DFT results

- B(CH3)3 + GeH4 → BH(CH3)2 + GeH3CH3 (gas-phase ligand exchange): ωB97X-D3(BJ) B-H distance (new bond in the first product) 1.21 Å, B-H Mayer bond order (new bond in the first product) 0.98, Hirshfeld charge on the B in the first product 0.19 e, Ge-C distance (new bond in the second product) 1.95 Å, Ge-C Mayer bond order (new bond in the second product) 1.06, Hirshfeld charge on the Ge in the second product 0.28 e